{"compound": "an As dangling bond (backed by one Al, one Ga and one In) with added Br near the interface of Al2O3 on As-terminated In0.5Ga0.5As(001)", "system": "0.8 Å into the In0.5Ga0.5As from interface 2, the lower As-terminated (001) face of In0.5Ga0.5As against Al2O3", "method": "HSE06", "remark": "one site in one model; one charge is only metastable; a lower structure may be missing; the passivant doesn't stay bonded at the defect; includes a wider rearrangement of the stack; the defect moves or rebonds away from this site; this method missed its lab check", "thermodynamic charge transition level ε(-1/-2) referenced to the In0.5Ga0.5As valence band maximum [eV]": 0.87}